crystal  functional  remark  result
gas-phase reaction SiBr(CH3)3 → Si(CH2)(CH3)2 + HBr  RPBE//PBE0-D3(BJ)  not checked against measurements  ΔH_298K of reaction 283.2 kJ mol⁻¹
the gas-phase protolysis RhCp(CO)2 + HCl → RhCl(CO)2 + CpH  CCSD(T)//ωB97X-D3(BJ)  the same calculation in ωB97M-V missed its lab check on transition metals' reaction enthalpies  298 K reaction enthalpy 114.3 kJ mol⁻¹
gas-phase reaction Y(OtBu)3 → Y(OH)(OtBu)2 + Me2C=CH2  ωB97M(2)//PBE0-D3(BJ)  not checked against measurements  ΔH_298K for the reaction 69.1 kJ mol⁻¹
bimolecular gas-phase exchange VOCl3 + Zn(C2H5)2 → VO(C2H5)Cl2 + Zn(C2H5)Cl  CCSD(T)//ωB97X-D3(BJ)  not checked against measurements  298 K reaction enthalpy -61.4 kJ mol⁻¹